DFT results

At the r2SCAN+rVV10 with HSE06 band edges level, an Y2C(10-14) (R-3m)/Si3N4(10-10) (P63/m) Schottky contact (remark: this method failed a lab check: a barrier's change between two metals on one substrate) shows an n-type SBH of 3.28 eV and a p-type SBH of 2.51 eV.
According to r2SCAN+rVV10 with HSE06 band edges, the Au(111)–1L MoSSe (Se side down) interface (remark: this method failed a lab check: a barrier's change between two contacts, against spectra) has an n-type SBH of 0.924 eV and a p-type SBH of 1.02 eV.